r2SCAN predicts that CaRh6As4 (P-6m2) has a √⟨u²⟩ per Cartesian component for Ca at 298 K of 0.088 Å, a √⟨u²⟩ per Cartesian component for Rh at 298 K of 0.075 Å and a √⟨u²⟩ per Cartesian component for As at 298 K of 0.068 Å. r2SCAN + spin-orbit coupling predicts that electron transport in MgZn$_2$O$_3$ (P$\bar{3}$m1) has a maximum PF/τ at 300 K of 2.2 ×10¹⁰ W/(m K² s), a maximum PF/τ at 600 K of 6.0 ×10¹⁰ W/(m K² s) and a maximum PF/τ at 900 K of 11 ×10¹⁰ W/(m K² s).